Q: What does transition-state theory on PBE0-D3(BJ) give for the gas-phase reaction SeH(NHMe) → Se + MeNH2 (remark: not checked against measurements; the products need a change of spin)?
A: The log10 k∞ (s⁻¹) at 200 °C is -2.8, the log10 k∞ (s⁻¹) at 300 °C is 0.0 and the log10 k∞ (s⁻¹) at 400 °C is 2.0.

Task: estimate the transition-state theory on CCSD(T)//ωB97M-V result for the gas-phase reaction ZrEt4 → ZrHEt3 + C2H4 (remark: not checked against measurements; the saddle lies below the separated products).
Answer: log10 k∞ (s⁻¹) at 200 °C -0.2, log10 k∞ (s⁻¹) at 300 °C 1.8 and log10 k∞ (s⁻¹) at 400 °C 3.3

Q: What does transition-state theory on ωB97M-V give for the gas-phase reaction Mo(OtBu)4 → Mo(OH)(OtBu)3 + Me2C=CH2 (remark: not checked against measurements; the functionals disagree widely; a ground state's spin is unsure; the program warned about an electronic state; the products need a change of spin)?
A: The log10 k∞ (s⁻¹) at 200 °C is -12.1, the log10 k∞ (s⁻¹) at 300 °C is -7.6 and the log10 k∞ (s⁻¹) at 400 °C is -4.4.

Task: estimate the transition-state theory on PBE0-D3(BJ)//ωB97M-V result for the gas-phase reaction HfCpEt3 → HfCpHEt2 + C2H4 (remark: not checked against measurements; the saddle lies below the separated products).
Answer: log10 k∞ (s⁻¹) at 200 °C -1.7, log10 k∞ (s⁻¹) at 300 °C 0.7 and log10 k∞ (s⁻¹) at 400 °C 2.5

Q: What does transition-state theory on ωB97M-V//PBE0-D3(BJ) give for the gas-phase reaction BiH2(SH) → BiH + H2S (remark: not checked against measurements; the products need a change of spin)?
A: The log10 k∞ (s⁻¹) at 200 °C is -0.8, the log10 k∞ (s⁻¹) at 300 °C is 1.7 and the log10 k∞ (s⁻¹) at 400 °C is 3.4.

Q: What does transition-state theory on PBE0-D3(BJ) give for the gas-phase reaction GaMe2(OMe) → GaHMe2 + HCHO (remark: not checked against measurements; the saddle lies below the separated products)?
A: The log10 k∞ (s⁻¹) at 200 °C is -3.8, the log10 k∞ (s⁻¹) at 300 °C is -0.9 and the log10 k∞ (s⁻¹) at 400 °C is 1.2.

Task: estimate the transition-state theory on ωB97M(2)//PBE0-D3(BJ) result for the gas-phase reaction SiH3(iBu) → SiH2 + isobutane (remark: not checked against measurements).
Answer: log10 k∞ (s⁻¹) at 200 °C -19.5, log10 k∞ (s⁻¹) at 300 °C -13.7 and log10 k∞ (s⁻¹) at 400 °C -9.6

Q: What does transition-state theory on PBE0-D3(BJ) give for the gas-phase reaction TeHCl → Te + HCl (remark: not checked against measurements; the products need a change of spin)?
A: The log10 k∞ (s⁻¹) at 200 °C is -4.1, the log10 k∞ (s⁻¹) at 300 °C is -1.1 and the log10 k∞ (s⁻¹) at 400 °C is 1.1.